First-principles data

rhombohedral ZnSc2SnO6 (#146)
functional: GGA-PBEsol
mean electron mass: 0.44 m_e

tetragonal CrPtPd6 (#123)
functional: r²SCAN
volume: 14.9 Å³/atom

triclinic C8H8Fe2N8O4S2 (#2)
functional: r2SCAN+D3(BJ)
remark: doubtful
lattice constant b: 7.569 Å
lattice constant c: 8.680 Å

rhombohedral CoCrCl6 (#148)
functional: GGA-PBEsol
energy of formation: -0.78 eV/atom

cubic Ba2SrScO6 (#225), at p = 2 GPa
functional: r²SCAN
lattice constant a: 8.715 Å
density: 5.050 g/cm³
mean distance to the nearest neighbour: 2.277 Å
shortest distance from Sc to its first shell of neighbours: 2.040 Å
longest distance from Sc to its first shell of neighbours: 2.040 Å
change in volume: -2.474 %

Ti5Ru3 (P4/mmm), +2.4% biaxial strain in the (100) plane
functional: SCAN
density of states within about 0.2 eV of the Fermi level: 0.771 states/eV per atom

trigonal BAl2P2As (#156)
functional: r²SCAN
volume: 18.3 Å³/atom

tetragonal SrCaCr2O8 (#119)
functional: PET-OMAD-S (machine-learned potential)
bulk modulus: 68 GPa